{"formula": "Hf4CO", "sg": "P21/c, No. 14", "xc": "r2SCAN meta-GGA", "compression modulus [GPa]": 181}
{"formula": "ZnIn2SeS3", "sg": "P2/m", "xc": "r2SCAN+rVV10", "compression modulus [GPa]": 41}